Computed values

With RPBE//rev-vdW-DF2, we obtain for the reaction NH3* + F* → NH2* + HF* on Ru(0001) precovered with 11.8 F per nm² (surface cell area 1.02 nm²) (remark: an adsorbed state may be short-lived) a reverse activation barrier from the separately adsorbed products of 0.79 eV.
With RPBE//rev-vdW-DF2, we obtain for the reaction NH3* + F* → NH2* + HF* on Ir(211) precovered with 12.8 F per nm² (surface cell area 1.09 nm²) (remark: the layer rearranges into a higher form than its reference, and a lower one may exist; an adsorbed state may be short-lived) a reverse activation barrier from the separately adsorbed products of 0.38 eV.